DFT results

- substitutional Ga on Si site 11 (6 Ti, 1 Ge and 2 Si neighbors) in the amorphous Ti<sub>0.50</sub>(Si,Ge)0.50 contact layer on Si<sub>0.5</sub>Ge<sub>0.5</sub> (sample 4): a tunnelling model on r2SCAN (VASP, relaxed) base-10 logarithm of the contact resistivity in Ω·cm² -9.03
- Cu Σ3(110) twist GB: PET-MAD (a learned potential) grain boundary excess volume 0.0962 Å
- S_Si in the film at the a-Ti<sub>0.50</sub>Si<sub>0.50</sub>/Si interface (wide sample 8, site 15, coordination: 6 Ti, 2 Si): a tunnelling model on HSE06 with spin–orbit coupling base-10 logarithm of the contact resistivity in Ω·cm² -8.92
- boron diffusing along the Si²⁺–O–Si⁴⁺ bridge (across site 21, ∠Si–O–Si = 150°) in Si(001)/SiO<sub>2</sub> interface model B: HSE06 defect formation energy relative to the atom in c-Si 3.18 eV, reaction energy of the hop 0.340 eV, activation barrier E<sub>a</sub> for the diffusion jump 0.599 eV
- Sb migration along Si²⁺–O–Si²⁺ at the Si(001)/SiO<sub>2</sub> interface under -5.0% strain (model A, across site 14, Si–O–Si angle 142°): HSE06 defect formation energy relative to the atom in c-Si 3.07 eV, activation barrier E<sub>a</sub> for the diffusion jump 0.3 eV
- the insertion of CH(NH2) into H3C-SiH3: OrbMol (a learned potential, on PBE0 structures) barrier to insertion 46.11 kJ/mol, singlet–triplet gap of the inserting species 150.77 kJ/mol
- Σ5(310) grain boundary in W with B at interstitial site 1 (3-fold supercell): PET-MAD (a learned potential, grain ang: 16, relaxed ang: 12) segregation energy per defect -4.01 eV, grain boundary excess volume 0.384 Å
- substitutional In on Si site 1 (1 Hf and 4 Si neighbors) in layer 2 of the a-Hf<sub>0.50</sub>Si<sub>0.50</sub>/Si interface (sample 3): a tunnelling model on HSE06 with spin–orbit coupling base-10 logarithm of the contact resistivity in Ω·cm² -8.52
- chemisorbed O on 1 ML of Os on Pt-covered Ag(111): BEEF-vdW (Quantum ESPRESSO) adsorption energy of atomic oxygen at 1/4 monolayer coverage -3.92 eV, adsorption energy of oxygen on increasing the coverage from 1/4 to 1/2 ML -2.82 eV, differential E<sub>ad</sub> of O (θ from 1/2 to 1 ML) -1.82 eV, work function shift at 1/4 ML coverage -0.17 eV, O–surface stretching frequency at 1/4 ML 367 1/cm
- the insertion of AlH into H3Si-NHSiH3: MP2 (Psi4, basis: jun-cc-pV(Q+d)Z) prereactive complex binding energy 45.37 kJ/mol, barrier to insertion 31.70 kJ/mol, reaction energy ΔE -176.11 kJ/mol
- (11-21) ruthenium grain boundary with one S atom in interstitial void 1 and one substituted on the loosely packed Ru site per 2-fold supercell: PET-MAD (a learned potential) segregation energy per defect -0.213 eV, grain boundary energy per unit area 0.52 J/m², grain boundary excess volume 0.597 Å
- As hopping along Si⁰-Si³⁺-O at a Si(001)/SiO2 interface, model A (entry 2: Si-Si 2.33 Å, Si-O-Si 124°) at -1.2% strain: HSE06 (VASP, on relaxed structures, mesh: 4) defect formation energy relative to the atom in c-Si 1.93 eV, reaction energy of the hop 2.01 eV
- ruthenium (10-11) grain boundary co-doped with carbon (interstitial site 3) and oxygen (tight substitutional site): PET-MAD (a learned potential) segregation energy per defect -0.648 eV, grain boundary energy per unit area -1.18 J/m², grain boundary excess volume 1.27 Å
- sample 23 of the contact of amorphous Ti<sub>0.50</sub>Si<sub>0.50</sub> on silicon with Si replaced by Se at plane 2, site 1 (4 Si neighbours): a tunnelling model on r2SCAN (VASP, relaxed) base-10 logarithm of the contact resistivity in Ω·cm² -9.41
- oxygen adsorbed on a single atomic layer of titanium on platinum (111) subjected to +1% strain: r2SCAN (our DFT code, free layers: 2, layers: 4, spin orbit: False) adsorption energy of atomic oxygen at 1/4 monolayer coverage -6.95 eV, work function shift at 1/4 ML coverage 0.04 eV
- O<sub>ads</sub> on (111)-oriented Ni: HSE06 (our DFT code) adsorption energy of atomic oxygen at 1/4 monolayer coverage -2.23 eV, adsorption energy of oxygen on increasing the coverage from 1/4 to 1/2 ML -0.698 eV, differential E<sub>ad</sub> of O (θ from 1/2 to 1 ML) 0.938 eV, work function shift at 1/4 ML coverage 1.42 eV